With r²SCAN, we obtain for La6Mn4P4O7 (space group P-4m2) a ΔHf of -2.55 eV/atom.
With PBEsol, harmonic, we obtain for MnZrV2O8 (space group I-4m2) a softest optical mode frequency at q = 0 in GGA-PBEsol (negative if unstable) of 90 cm⁻¹, a highest Γ-point phonon frequency without LO-TO splitting (PBEsol) of 946 cm⁻¹, a lowest phonon frequency at cell-doubling q-points (PBEsol, negative if imaginary) of 46 cm⁻¹, a largest imaginary phonon frequency from PBEsol (shown as negative, 0 if none) of 0 cm⁻¹, a PBEsol highest phonon frequency ω_max of 963 cm⁻¹ and a ⟨ωph⟩ from PBEsol of 374 cm⁻¹.
With r²SCAN, we obtain for Sr2MnPdO5 (space group P4/mmm) a ΔHf of -2.22 eV/atom.
With r²SCAN, we obtain for Li3MgNi4O8 (space group C2/m) (remark: the magnetic order is undecided) a net magnetization of 0.31 Bohr magnetons per atom.
Calculations on Ir2NiSi (space group Pnma) with r²SCAN yield a net magnetization of 0.00 Bohr magnetons per atom.
With PBE, we obtain for LaNiAs (space group P63/mmc) a volume of 20.8 Å³/atom.
With HSE06, we obtain for AgHgSI (space group I212121) a computed Eg (direct) of 1.55 eV.
With r²SCAN, we obtain for Na2ZnGeO4 (space group Pc) (no spin) a ρ of 3.89 g cm⁻³ and an atomization energy per atom of 4.25 eV/atom.
With r²SCAN, we obtain for Zr2FeNiSi2 (space group P-62m) a net magnetization of 0.00 Bohr magnetons per atom.
Calculations on Cs3AuO3 (space group P-1) with HSE06 yield a ΔHf of -0.89 eV/atom.
Calculations on ordered Ta0.5Nb0.5Bi (space group P4mm) with PBE yield a ρ of 11.23 g cm⁻³, a formation energy ΔEcp relative to the most competing phases of 59 meV/atom, an atomization energy per atom of 4.99 eV/atom and a Fermi-level density of states of 0.90 per eV per atom.
Calculations on aluminum phosphate (space group Fddd) (compare: structure) with PBE against the same structure yield a GGA-PBE energy difference, this structure minus the lower one in the trial report of 2 meV/atom.
With r²SCAN, we obtain for RbCdHfF7 (space group Cmcm) a ΔHf of -3.45 eV/atom.
Calculations on U5Ge4 (space group P63/mcm) with r²SCAN yield a ΔHf of -0.39 eV/atom.
Calculations on NaBaCeBiO6 (space group F-43m) with HSE06 yield a computed Eg (direct) of 3.60 eV.
With HSE06, we obtain for AcCl2F (space group C2/m) a computed energy band gap of 6.22 eV.
With r²SCAN, we obtain for Gd3Pt5Se (space group I4/mmm) a volume of 20.1 Å³/atom.
Calculations on LiCaRu2P2 (space group P4mm) with r²SCAN yield a ρ of 5.07 g cm⁻³, a formation energy ΔEcp relative to the most competing phases of 31 meV/atom, an atomization energy per atom of 4.73 eV/atom and a Fermi-level density of states of 0.26 per eV per atom.
Calculations on Rh2BeAl (space group P4/mmm) with r²SCAN yield a volume of 11.9 Å³/atom.
With r2SCAN+D4, we obtain for ordered HfI1.5Br1.5 (space group Pmmn) a volume of 35.7 Å³/atom.
With r²SCAN, we obtain for PbEuZr2O6 (space group Imm2) a shear elastic modulus of 74 GPa and an E of 192 GPa.
With r²SCAN, we obtain for Ba2MnSbO6 (space group I4/mmm) a ρ of 6.76 g cm⁻³ and an atomization energy per atom of 5.14 eV/atom.
Calculations on Lu2CuSi3 (space group Fmmm) with PBE yield a ρ of 7.77 g cm⁻³, an atomization energy per atom of 4.90 eV/atom and a Fermi-level density of states of 0.26 per eV per atom.
Calculations on LiCu3O3 (space group P4/mmm) with r²SCAN yield a maximum local magnetic moment of 0.52 Bohr magnetons, a saturation magnetisation μ_0M_s of 0.00 T, a magnitude of the spin polarisation of the Fermi-level density of states of 0.0 % and an energy of the lowest non-ferromagnetic order relative to the ferromagnetic state of -90 meV per magnetic atom.
With r2SCAN+U, we obtain for NiAlF5 (space group Immm) a ΔHf of -3.14 eV/atom.
Calculations on Be4CrO5 (space group P42/mmc) with r2SCAN+U yield a net magnetization of 0.00 Bohr magnetons per atom.
With r²SCAN, we obtain for ScNiGe (space group Pnma) a ρ of 6.34 g cm⁻³, a formation energy ΔEcp relative to the most competing phases of -59 meV/atom, an atomization energy per atom of 5.04 eV/atom and a Fermi-level density of states of 0.43 per eV per atom.
With r2SCAN+U, we obtain for NiOsO3(OH) (space group Cc) a ρ of 8.00 g cm⁻³ and a formation energy ΔEcp relative to the most competing phases of 16 meV/atom.
Calculations on aluminum orthoborate (space group C2/c) (without spin polarization) with PBE yield a ρ of 3.70 g cm⁻³ and an atomization energy per atom of 6.45 eV/atom.
When Sb2S3 (Pnma) is measured, the band gap is 1.7 eV (antimonite). With DD-RSH-CAM with spin-orbit coupling, we obtain for stibnite (antimony trisulfide) a computed energy band gap of 1.74 eV.
Calculations on AgInP2Se6 (space group P-31c) with r2SCAN+rVV10 yield a ρ of 5.14 g cm⁻³, a formation energy ΔEcp relative to the most competing phases of -21 meV/atom and an atomization energy per atom of 3.23 eV/atom.
With PBEsol+DMFT at 600 K with a fixed double counting, we obtain for Mn2NbSn (space group Fm-3m) (double counting: fixed, kelvin: 600) a magnetic-ion share of the DMFT DOS at the gap edge where that share is smaller (0 if gapless or if a wide band sets the gap) of 0.0 %.